Compound  Space group  Case  Functional  Remark  Result
Au2(Se2O5)(SeO3)2  C2/c, No. 15  substitutional Sm on the Au site, 4c site (0.25, 0.25, 0)  r2SCAN with HSE06 band edges  -  emission FWHM at 300 K for electron capture in charge state +1 0.53 eV
SrZr4(AsO4)6  R-3, No. 148  substitutional Mo on the As site  HSE  -  transition level ε(1−/1+) measured from the VBM 4.18 eV; transition level ε(1−/1+) measured down from the CBM 2.23 eV
alpha-CaSiO3  C2/c, No. 15  Ca vacancy, on the 4a site, fractional coordinates 0, 0, 0  r2SCAN with HSE06 band edges  further charges may be stable  unpaired electron count at charge -1 1; unpaired electron count at charge -2 0.00
Zn2SnSe4  I-4, No. 82  substitutional N on the Se site  HSE  further charges may be stable  transition level ε(1−/0) measured from the VBM 0.76 eV; transition level ε(1−/0) measured down from the CBM 1.01 eV